- orthorhombic Ge2N2O (space group Cmc2_1): HSE06@PBE computed energy gap 4.26 eV
- trigonal PbZnS2 (space group P3m1): r²SCAN formation enthalpy -0.66 eV atom⁻¹
- monoclinic Sc5Al2Sb7 (space group C2/m): MS2 computed energy gap 0.00 eV
- tetragonal lead(II) titanate, under uniaxial strain of -1.6% in the [110] direction: HSEsol computed direct gap Eg,dir 3.849 eV
- InGaO3 II: PBE0 computed energy gap 3.96 eV [measured: InGaO3 (β-Ga2O3 type, C2/m): band gap 3.3 eV (approximate)]
- MnPtNi6 (space group Fm-3m): PET-OMat-S (machine-learned potential) longitudinal acoustic velocity (polycrystalline average) 5.480 km/s, polycrystalline transverse sound velocity 2.921 km/s, Debye temperature from elastic wave velocities 427.4 K
- trigonal ThHf2O6 (space group P-31m): GGA-PBEsol Debye temperature from elastic wave velocities 387.9 K
- tetragonal ordered AlP0.4As0.6 (space group I-4m2), under uniaxial strain of -1% in the [100] direction: GGA-PBEsol strain energy 0.806 meV/atom, uniaxial tensile stress (negative in compression) -1.143 GPa
- hexagonal Al2InGaSe6 (space group P-6m2): MACE-MPA-0+D3(BJ) (machine-learned potential) C11 86.87 GPa, C12 93.20 GPa, C13 34.16 GPa, C33 100.9 GPa, C44 21.65 GPa
- orthorhombic Na4AgF3Br2 (space group Immm), under uniaxial strain of -2% in the [010] direction: PET-MAD-S 1.6+D3(BJ) (machine-learned potential) strain energy 1.421 meV/atom, uniaxial tensile stress (negative in compression) -1.313 GPa
- rock-salt baria: GW (G0W0@PBE) computed direct gap Eg,dir 3.114 eV [measured: smallest direct gap 3.98 eV (NaCl type, single crystal, 2 K, direct gap at X point)]
- HfZrMo2Si2 (space group Pmc21), +1.6% biaxial strain in the (001) plane: r²SCAN near-Fermi-level density of states (DOS, window half-width ≈ 0.4 eV) 0.437 states/eV per atom, strain energy 8.443 meV/atom, ⟨σ∥⟩ (tension positive) 5.085 GPa
- cubic ordered In0.25Ga0.75As (space group P-43m): PET-OMAD-S (machine-learned potential) formation enthalpy -0.27 eV atom⁻¹
- cubic W2CoGa (space group Fm-3m): WC net spin moment 0.29 μB per atom
- YScAlN3 (space group C2/m): PET-OMAD-S (machine-learned potential) bulk modulus B 177 GPa
- tetragonal Pb2HfTiO6 (space group I4mm): PBEsol+U V/N 13.2 Å3/atom